## MgAl2, (0001) surface slab, about 7 Å thick ({111} on the underlying cubic axes)
DFT (PBEsol) results
remark: doubtful
electronic density of states near the Fermi level (within about 0.2 eV): 0.604 states/eV per atom